Calculated properties

optB88-vdW//rev-vdW-DF2 predicts that the dissociation of adsorbed MoO3 into adsorbed MoO2 and O on Mo(110) (remark: the same calculation in rev-vdW-DF2 missed its lab check) has a barrier height from the adsorbed reactant to the transition state of 0.29 eV and a saddle-point energy with respect to the gaseous reactant of -5.87 eV.
PBEsol on rescaled r2SCAN geometries gives a freestanding 3.04 nm (110) film of NiAl in Pm-3m (15-atomic-layer slab, ordered H adsorption on the top side at a coverage of 8.6 × 10¹⁴ atoms/cm², conduction along [1-10] at 300 K) (remark: not checked against measurements) a ballistic conductance per unit width for a Fermi level shift of -0.2 eV of 27.1 G₀/nm, a ballistic conductance per unit width for a Fermi level shift of -0.1 eV of 26.9 G₀/nm, a ballistic conductance per unit width for a Fermi level shift of +0.1 eV of 28.7 G₀/nm and a ballistic conductance per unit width for a Fermi level shift of +0.2 eV of 27.8 G₀/nm.
LAK on r2SCAN geometries gives the 3C polytype of SiC (F-43m) with bismuth substituting for 6.25% of the carbon at a dopant density of 3.0×10²¹ cm⁻³ (periodic neutral impurities, r2SCAN lattice of the undoped host, spin-orbit coupling neglected) (remark: not checked against measurements; the mass is rough, as the band is strongly mixed) a v_doped/v_undoped (band velocity at the Fermi surface, supercell folding corrected) of 1.08.
r2SCAN+rVV10 gives the removal of one surface atom as PF3(g) on F/InP(110) with 2.7 F atoms nm⁻² adsorbed on the originally clean surface (surface area of 1.47 nm² per cell) (remark: not checked against measurements; a rebuilt layer, which a real surface needn't reach; an upper bound) a ΔE_rem (minimum over sites found, any ligands supplied by the surface) of 1.71 eV.
optB88-vdW//rev-vdW-DF2 gives the reaction AlH(dmap)* → Al(dmap)* + H* on Al-terminated θ-CuAl2(001) (dmap: 1-dimethylamino-2-propoxide) (remark: the same calculation in rev-vdW-DF2 missed its lab check; the saddle has no imaginary mode on a rigid slab; the surface itself rearranges) a barrier height from the adsorbed reactant to the transition state of 0.56 eV.
DFT (r2SCAN) gives a missing O atom in alpha-quartz GeO2 (global-minimum configuration found for each charge state) (remark: not checked against measurements) a (0/+2) defect level above the top of the valence band of 1.64 eV, a pressure coefficient of ε(+2/0) − EV of 13 meV/GPa and a pressure derivative of the (+2/0) level depth below the conduction-band minimum of 28 meV/GPa.
r2SCAN + a wind-force scattering model gives the vacancy-mediated jump of one V solute atom into an adjacent vacant Al site in Al in Fm-3m (jump vector (0, 0.5, 0.5) in fractional coordinates, jump length 2.83 Å) (remark: this method missed its lab check; not relaxed in its magnetic state) a wind effective valence times resistivity, K, with the current parallel to the atomic jump (negative sign for a wind force along the electron flow) of -817 μΩ cm.
DFT-LDA predicts that monoclinic ZrO2, space group P21/c, doped with gadolinium (18.8% of cation sites) and containing 4.69% compensating oxygen vacancies (relaxed lattice parameters and positions (zero stress), one Zr26Gd6O61 SQS, no configurational averaging) has a one third of the trace of the static dielectric tensor at fixed strain of 18.7, a smallest principal value of εr^S (static) of 16.6, a middle principal static relative permittivity at fixed strain of 19.2 and an ε_max^S (static, largest principal value) of 20.4.
r2SCAN-D4//ωB97X-D3(BJ) gives the gas-phase dissociation AlH2(NEtMe2) → AlH(NEtMe2) + H (remark: not checked against measurements) a 0 K bond dissociation energy of 2.73 eV.
rev-vdW-DF2 gives NH adsorbed on NH-covered Ir(111) (initial coverage 7.8 per nm²) (in-plane cell area 1.03 nm²) a net QTAIM charge on the adsorbate of -0.58 e, a work-function difference between the surface with and without the adsorbate of -0.24 eV and a maximum harmonic vibrational wavenumber of the adsorbate of 3294 1/cm.
DFT (r2SCAN) gives an O atom (bonded to 2 In and 2 Ga; 3.93 Å from the defect) at an O vacancy (charge +2; the missing O was bonded to 2 Ga and 1 Zn; nearest metals Ga at 2.3 Å, Zn at 2.7 Å, Ga at 3.2 Å, Ga at 3.4 Å and Zn at 3.5 Å) in amorphous oxide with a metal composition of In:Ga:Zn = 1:3:2 (remark: not checked against measurements; a learned potential made the glass; without the cell's charged background, about 0.2 eV higher per unit of positive charge; with the core hole its sign may differ) an initial-state chemical shift of the O 1s binding energy from its mean in the defect-free film of 0.80 eV and an initial-state contribution to the O 1s binding energy shift, referenced to the same atom with no defect present of -0.06 eV.
RPBE//rev-vdW-DF2 gives the surface reaction BHOCH(CH2N(CH3)2)(CH3)(ads) → dmap(ads) + BH(ads) on Cu(111) (dmap: 1-dimethylamino-2-propoxide) a barrier height from the adsorbed reactant to the transition state of 1.80 eV.
one-shot HSE06 on r2SCAN+rVV10 orbitals and geometries predicts that a polar o-phase (Pca21) ZrO2 (111) film with 3 layers of metal ions and vacuum on both sides (uncapped clean surfaces, c-axis polar) (remark: not checked against measurements; the k-mesh can miss a band edge) has a χ (bulk CBM, P⁺ surface) of 2.06 eV and an electron affinity from the bulk CBM at the negative polar surface of 2.84 eV.
r2SCAN+rVV10 predicts that a shorted capacitor of wurtzite AlN (0001) between Ir(110) electrodes (8 cation planes thick, fcc Ir strained to fit the film, abrupt single-domain model) (remark: this method missed its lab check; includes any change in the interface's bonding) has a ΔΦB for electrons (P away from electrode − P toward electrode) of 0.54 eV, a thick-film-scaled ΔΦB for electrons (P away from electrode − P toward electrode) of 0.55 eV and an effective charge-screening length l_eff of 0.018 Å.
DD-r2SCAN predicts that a defect pair of interstitial O and a vacancy in c-Si (spin magnetic moments of 0 and 1 μB in charge states 0 and -1, respectively) (remark: such values missed their lab check) has a free-to-bound emission linewidth at 0 K (electron capture in charge state 0) of 0.12 eV and an emission FWHM at 0 K for hole capture in charge state -1 of 0.10 eV.
B3LYP-D4/C-PCM predicts that aqueous [B(OH)2F-OSiH3]⁻ (bond at the dash intact, prior to any attack) has a B–O distance to the leaving group of 1.477 Å.
transition-state theory on r2SCAN+rVV10 predicts that the reaction [C2H5O]* + Hf(NMe2)4 → NMe2* + [C2H5O]Hf(NMe2)3 (Hf(NMe2)4 = tetrakis(dimethylamido)hafnium) at a full inhibitor layer of ethanol (bound by EtOH → C2H5O* + ½ H2; 5.7 per nm²), less one molecule per cell, on bare Ru(0001) slab (1.57 nm² supercell, gas pressure 10 Pa) (remark: not checked against measurements; from a constrained structure, not a true saddle; the separated products may be too high; the top may be a constrained point on the way into the layer; with estimated vibrations) has a log10 of the net turnover frequency in s⁻¹ at 150 °C, neglecting competing reactions of -14.4, a log10 of the net turnover frequency in s⁻¹ at 250 °C, neglecting competing reactions of -12.9 and a log10 of the net turnover frequency in s⁻¹ at 350 °C, neglecting competing reactions of -11.9.
B2GP-PLYP-D3(BJ)//ωB97X-D3(BJ) gives gaseous ReCl4 (name: rhenium tetrachloride) (remark: not checked against measurements) an ionisation energy (vertical) of 8.58 eV, an adiabatic IP of 8.06 eV, a VEA of 2.56 eV, an EA_ad of 3.44 eV and an anion vertical electron detachment energy (VEDE) of 4.30 eV.
ωB97M-V//ωB97X-D3(BJ) predicts that the gas-phase dissociation HfCl3⁻ → HfCl2 + Cl⁻ (remark: not checked against measurements) has a dissociation energy D_0 of 2.80 eV.
DFT (r2SCAN) gives Ni at the Si position in zinc-blende Si0.5Ge0.5 (alloy with ordered site occupancy, spin-only moment 1 μ_B at charge state -1, 2 μ_B at charge state -2) (remark: the spin is unsure; such values missed their lab check) an E_rel (q = -1, from the q = -2 geometry) of 0.06 eV, a Huang-Rhys parameter for charge state -1, from the relaxed geometry of charge state -2 of 4.2, a ħω_eff, charge state q = -1, along the -1/-2 configuration coordinate of 14 meV, an E_rel (q = -2, from the q = -1 geometry) of 0.08 eV, a Huang-Rhys parameter for charge state -2, from the relaxed geometry of charge state -1 of 5.5 and a ħω_eff, charge state q = -2, along the -1/-2 configuration coordinate of 14 meV.
r2SCAN+rVV10 predicts that polar o-phase (Pca21) Hf0.75Zr0.25O2 containing uncompensated O vacancies at a site concentration of 1.56% (zero stress, single Hf24Zr8O63 SQS, homogeneous polarization switching via Pbcm, O ions crossing the cation planes) (remark: this method missed its lab check; real films switch at far lower fields) has an intrinsic switching field from the maximum slope of the energy path, forward of 16.2 MV/cm and an intrinsic coercive field from the maximum slope of the switching path, backward of 16.1 MV/cm.
DFT (r2SCAN) predicts that an O atom (bonded to 1 Ga and 2 Zn; 2.66 Å from the defect) at interstitial H (charge -1; as H on metal; nearest metals Zn at 1.6 Å, Zn at 1.7 Å, In at 3.2 Å, In at 3.4 Å and Zn at 3.4 Å) in a-InGaZnO4 (low density, 5.53 g/cc) (remark: such values missed their lab check; a learned potential made the glass; usually not the lowest form at this charge) has a C_Q (e²qQ/h) of ¹⁷O of 6.19 MHz and a ηQ of 0.31.
DFT (r2SCAN) gives Ti_Hf in a stack of (010)-oriented m-HfO2 between (001)-oriented TiN electrodes (interface 1, m-HfO2 side, 3.3 Å from the electrode's surface plane, site bonded to 7 O, 9.4×10¹³ /cm²) (remark: one site in one model; includes another atom's leaving its site) a Bader charge transfer from defect to electrode, in electrons gained by the electrode of -0.14, a nearest-neighbor distance of the Ti atom, to O of 1.79 Å and a Bader partial charge of Ti of 2.26 e.
r2SCAN+rVV10 gives anatase TiO2 with 1 Ti replaced by Sn in a supercell of 8 formula units ((001) film at +2% biaxial strain, space group P2, the ideal anatase cell's axes a ≤ b) (remark: not checked against measurements) a unit cell parameter a of 3.868 Å, a unit-cell dimension b of 3.868 Å, a c of 9.449 Å, a V per formula unit of 35.35 Å3 and a largest absolute difference between a cell angle and 90° of 0.1 degrees.
HSE06 on r2SCAN geometries gives As dopant on the Si sublattice at the C core of the 30° Shockley partial on the basal plane in SiC in P63mc (4H polytype, Burgers vector 1/3⟨1-100⟩, line along ⟨11-20⟩, glide plane (0001), core structure: glide set, with its core atoms paired along the line, one defect per 12.3 Å of line) (remark: the same calculation in r2SCAN missed its lab check in Si) a segregation energy to the dislocation for charge state +1, sign chosen so that positive means attraction of 0.23 eV.
RPBE//rev-vdW-DF2 predicts that the reaction CH3* → CH2* + H* on Si-terminated TaSi2(10-12) (remark: not checked against measurements; the surface itself rearranges) has a ΔrE for separately adsorbed species of 0.36 eV.
PBEsol on r2SCAN geometries predicts that the model's 2 Hf atoms bonded to five O and one W in the amorphous HfO2 in a stack of W(110)/amorphous HfO2/W(110) stack (remark: atoms' shifts narrowly missed their lab check; one small model of the interface; the stack has a lower, rebuilt form; the shift's zero is unsure by a few tenths of an eV; the frozen core made Hf's shifts 21% too large in test molecules) has a mean Hf 4f initial-state CLS with respect to the average line position 3–5.5 Å from the metal in a-HfO2 of -0.36 eV, a minimum initial-state ΔEB(Hf 4f) relative to the mean EB at 3–5.5 Å from the metal in amorphous HfO2 of -0.61 eV and a maximum initial-state contribution to the Hf 4f binding-energy shift, measured from the mean line 3 to 5.5 Å into the amorphous HfO2 from the metal of -0.10 eV.
HSE06 on r2SCAN+rVV10 geometries predicts that polar orthorhombic (Pca21) ZrO2 with Ti on 6.25% of the cation sites ((111) film at +1% biaxial strain, one quasi-random Zr30Ti2O64 cell, lowest unconstrained path found for polarization reversal in 32 formula units) (remark: not checked against measurements) has a ferroelectric switching barrier of 21.6 meV per formula unit.
DFT (r2SCAN) predicts that a Zn atom (bonded to 3 O; to 4 O without the defect; 2.19 Å from the defect) at an O vacancy (charge 0; the missing O was bonded to 4 Zn; nearest metals Zn at 1.5 Å, Zn at 1.9 Å, Zn at 2.2 Å, Zn at 2.3 Å and Zn at 3.3 Å) in In-Zn-O in the amorphous phase (In:Zn at. ratio 1:3) (remark: such values missed their lab check; a learned potential made the glass; includes a lasting rearrangement of the glass) has a ⁶⁷Zn C_Q of -15.0 MHz and a ηQ of 0.81.
transition-state theory on ωB97M-V//r2SCAN+rVV10 gives the reaction MoOF3* + H2 → MoHF3(OH)* on O-MoOF3*-bearing amorphous SiO2 surface with 4.1 OH per nm², made by O-H* + MoOF4 → O-MoOF3* + HF (1.45 nm² supercell, gas pressure 10 Pa) (remark: not checked against measurements; one patch of a glass that a learned potential made; the product can fall back, so it assumes a further step that takes 1 s; the slab has a lower form; with estimated vibrations) a log10 of the net turnover frequency in s⁻¹ at 150 °C, neglecting competing reactions of -27.6, a log10 of the net turnover frequency in s⁻¹ at 250 °C, neglecting competing reactions of -23.9, a log10 of the net turnover frequency in s⁻¹ at 350 °C, neglecting competing reactions of -22.0 and a log10 of the net turnover frequency in s⁻¹ at 450 °C, neglecting competing reactions of -20.6.
r2SCAN+rVV10 gives an O atom (in C6MoO6; bonded to C; 2.2 Å above the adsorbate-free surface's top heavy atom; one of 4 alike) of reacted Mo(CO)6 (turned into C6H2MoNO6 (with NH2 from the slab, on Si)) on amorphous Si3N4 with NH2 and NH surface densities of 4.3 and 4.3 nm⁻², respectively (adsorbate coverage of 0.86 per nm²) (remark: one small patch, and a learned potential made the glass; the surface is metastable, as it has a lower form; other products may be lower) a r(O-C) of 1.15 Å.
LAK on r2SCAN geometries gives a Ga atom (neighbours O at 1.78, 1.82 and 1.91 Å; nearest metal In at 3.09 Å; 1.77 Å from the defect) at an O vacancy (charge +1; the missing O was bonded to 2 In and 1 Ga; nearest metals In at 1.7 Å, Ga at 1.8 Å, In at 2.5 Å, Ga at 2.9 Å and Zn at 3.0 Å) in amorphous oxide with a metal composition of In:Ga:Zn = 2:3:1 (remark: not checked against measurements; a learned potential made the glass; the isotropic part lacks core polarization; this form is never the stable one in HSE06) an isotropic hyperfine coupling a_iso of gallium-69 of 697 MHz, a smallest-magnitude principal value of the ⁶⁹Ga hyperfine tensor of 641 MHz, a ⁶⁹Ga hyperfine tensor eigenvalue of second-largest magnitude of 646 MHz and a principal value of A(⁶⁹Ga) with the largest magnitude of 805 MHz.